First-principles data

Nb3CN4 (space group P42/n) | DFT-r2SCAN | atomic volume 13.4 Å^3/atom
K4(S4)(SH)2 (space group No. 1) | r2SCAN+rVV10 | atomic volume 26.4 Å^3/atom
Sr5MgAl2(BO3)6 (space group No. 148) | DFT-r2SCAN | atomic volume 10.9 Å^3/atom
EuIn16Ga18GeAs36 (space group No. 6) | r2SCAN+rVV10 | atomic volume 25.3 Å^3/atom